First-principles data

Compound	Symmetry	measured	Functional	Result
Ru2MnV	P4/mmm	-	r2SCAN	plasma frequency 3.03 eV; rms Fermi velocity 2.84 ×10⁵ m/s; resistivity times mean free path 17.5 ×10⁻¹⁶ Ω m²; lowest plasma frequency 2.89 eV; highest plasma frequency 3.10 eV; resistivity times mean free path along best axis 16.6 ×10⁻¹⁶ Ω m²
Nb2InO6	C2/m	-	r2SCAN	shear modulus 51.2 GPa; Young's modulus 128 GPa; Poisson ratio 0.25; density 5.41 g/cm³; hydrostatic bulk modulus 77.6 GPa; universal anisotropy index 1.0
Co3B	Pnma	saturation moment per atom = 0.833 μB (Fe3C type)	r2SCAN	net moment 1.06 μB per atom
V3Ga2N	P4132	-	r2SCAN	electrons per atom (filled shells, V 3d) 3.9; band centre from the Fermi level (filled shells, V 3d) -2.29 eV; electrons per atom (filled shells, Ga 4s) 1.0; band centre from the Fermi level (filled shells, Ga 4s) -8.46 eV; electrons per atom (filled shells, Ga 4p) 2.4; band centre from the Fermi level (filled shells, Ga 4p) -4.32 eV
Zn11PtSc	C2/m	-	r2SCAN	absorption of a small sphere in water (400 to 700 nm) 13 μm²/μm³; absorption of a small sphere in water (700 to 1350 nm) 4.0 μm²/μm³
UNaRbBr6	P-31c	-	r2SCAN+U shifted to the HSE06 gap	onset of direct absorption at 1 per μm 4.02 eV; theoretical onset above band gap 0.85 eV; onset of direct absorption at 10 per μm 4.08 eV; direct absorption at 589 nm 0.00 per μm; efficiency of an ideal solar cell 0.5 μm thick by direct absorption 0.5 %
filled skutterudite SnCo4Sb12	-	-	r2SCAN	reflectance (450 nm) 63 %; reflectance (550 nm) 61 %; reflectance (633 nm) 59 %; reflectance (650 nm) 59 %
Ga2Cu6Ca3	Im-3m	-	r2SCAN	unscreened plasma energy of free electrons 3.90 eV; lowest plasmon 12.54 eV; plasmonic quality −ε1/ε2 at 633 nm 0.56; sunlight absorbed by an opaque piece 36 %; daylight through a 10 nm film 36 %; mean interband ε2 from 800 to 2500 nm 30
Pt2Rh3Nb4	C2/m	-	r2SCAN	shear modulus 93.2 GPa; Young's modulus 248 GPa; Poisson ratio 0.33; density 12.6 g/cm³; hydrostatic bulk modulus 240 GPa; universal anisotropy index 1.1
CuYCa2	P4mm	-	r2SCAN	absorption of a small sphere in water (400 to 700 nm) 42 μm²/μm³; absorption of a small sphere in water (700 to 1350 nm) 7.2 μm²/μm³
Ni2Ge	Pnma	-	r2SCAN	reflectance (450 nm) 44 %; reflectance (550 nm) 51 %; reflectance (633 nm) 52 %; reflectance (650 nm) 53 %
C5H2Cl2N4	P212121	-	HSE06	theoretical least direct gap 4.33 eV; theoretical band gap with spin-orbit coupling 4.29 eV
In2ZnO4	Pnma	-	r2SCAN	mean Bader basin volume (Zn) 12.1 Å³; mean Bader basin volume (In) 11.9 Å³; mean Bader basin volume (O) 13.5 Å³
CrGeTe3	R-3	-	r2SCAN+rVV10	mean electron mass 0.43 electron masses
Hg2RbBSe4	I222	-	r2SCAN+rVV10	mean Bader charge (Rb) 0.81 e; mean Bader charge (Hg) 0.37 e; mean Bader charge (B) 0.84 e; mean Bader charge (Se) -0.59 e
NbMnZn2O6	P1	-	r2SCAN+U	volume 10.8 Å³ per atom